First-principles data

compound; symmetry; system; functional; remark; result
Ca2CuGe2; C2/m, No. 12; hafnium at the calcium position (11-fold site), 1 of 12 replaced; hybrid DFT (HSE06); -; density of states within about 0.4 eV of the Fermi level 0.211 states/eV per atom
Ba7S14Tl13Zn; R3, No. 146; -; LDA+U; -; largest spin moment on one atom 0.091 μB
Al4Ca2CuPt3; C222, No. 21; gallium at the aluminum position (site 1 of 3), 1 of 12 replaced; DFT-PBEsol; -; density of states within about 0.4 eV of the Fermi level 0.507 states/eV per atom
Mo3S6Te2Zr; P3m1, No. 156; neutral molybdenum antisite on the tellurium site (site 1 of 2), periodic cell with 36 atoms; hybrid DFT (HSE06); -; density of states within about 0.4 eV of the Fermi level 0.229 states/eV per atom
CrP2; -; (100) film, about 7 Å thick, with Mo for the outermost Cr; DFT-PBEsol; -; "mean distance to the nearest neighbour 2.342 Å; height between the outermost atoms 5.567 Å; distance from a replaced site to the nearest atom of the rest of the film 2.382 Å"
Ti3Pt2NiSi3; Imm2; (010) surface, 12.2 Å film; DFT-PBEsol; -; electron affinity 4.2 eV
Ag2Pd3Sn; P2/m, No. 10; platinum at the palladium position (next to 6 Ag, 4 Pd and 2 Sn), 1 of 12 replaced; DFT-PBEsol; -; density of states within about 0.4 eV of the Fermi level 0.330 states/eV per atom
In6Mg5Sr (010); Cmmm, No. 65; 7.1 Å thick layer; DFT (LDA); -; density of states within about 0.2 eV of the Fermi level 0.541 states/eV per atom
Ba2O6ScSn; Fm-3m, No. 225; neutral barium vacancy, 30-atom supercell, elemental reference states; hybrid DFT (HSE06); doubtful: it includes the strain energy of another functional's geometry; defect formation energy 11.2 eV
Bi3InSe6; Cmc21; (110) surface, 8.9 Å film; DFT-PBEsol; -; surface energy 0.2 J/m²
AgF12P2; -; arsenic at the phosphorus position in a sheet, 1 of 6 replaced; hybrid DFT (HSE06); -; work function 10.3 eV
Ba2NaO12Sr2Ta3; Fmmm, No. 69; -; vdW-DF-C09; -; calculated band gap 3.0 eV
BaCaZnNSb; P21/m; -; WC; -; calculated band gap 0.4 eV
Pt5Cu3; P1; -; DFT (r2SCAN); -; density of states within about 0.4 eV of the Fermi level 0.816 states/eV per atom
Al4As4GaN; Cm, No. 8; -; SevenNet-l3i5 (machine-learned potential); -; energy of formation -0.5 eV per atom
Al3As7Ga4; Imm2, No. 44; neutral native aluminum interstitial, periodic cell with 28 atoms; DFT-PBEsol; -; largest shift of a host atom 0.165 Å